Simulation summary

According to r²SCAN+rVV10, La2Co in #12 has a calculated density of 6.72 g/cm^3, a decomposition energy ΔEd (compound minus competing phases) of 60 meV/atom, a cohesive energy per atom of 4.47 eV/atom and a N(EF) of 0.62 per eV per atom.

At the r²SCAN level, CaNiGa6 in #123 shows a calculated density of 6.10 g/cm^3, a decomposition energy ΔEd (compound minus competing phases) of 3 meV/atom, a cohesive energy per atom of 3.37 eV/atom and a N(EF) of 0.25 per eV per atom.

According to r²SCAN, Co2MnAl in #225 has a calculated density of 7.32 g/cm^3, a decomposition energy ΔEd (compound minus competing phases) of 7 meV/atom, a cohesive energy per atom of 4.41 eV/atom and a N(EF) of 0.41 per eV per atom.

At the rev-vdW-DF2 level, LaAsOS2 in #14 shows a calculated density of 4.49 g/cm^3 and a decomposition energy ΔEd (compound minus competing phases) of -33 meV/atom.

According to r²SCAN+rVV10, HfSeI in #131 has a calculated density of 7.83 g/cm^3, a decomposition energy ΔEd (compound minus competing phases) of 17 meV/atom, a cohesive energy per atom of 4.87 eV/atom and a N(EF) of 0.40 per eV per atom.

At the r²SCAN+rVV10 level, Cs2CaBr4 in #139 shows a calculated density of 3.68 g/cm^3, a decomposition energy ΔEd (compound minus competing phases) of 8 meV/atom and a cohesive energy per atom of 3.58 eV/atom.

According to r²SCAN, Mn5Ga2Si in #139 has a calculated density of 7.15 g/cm^3, a decomposition energy ΔEd (compound minus competing phases) of 47 meV/atom, a cohesive energy per atom of 3.52 eV/atom and a N(EF) of 0.45 per eV per atom.

According to r²SCAN+rVV10, Al2Te2Se in #44 has a calculated density of 4.33 g/cm^3, a decomposition energy ΔEd (compound minus competing phases) of 22 meV/atom and a cohesive energy per atom of 3.71 eV/atom.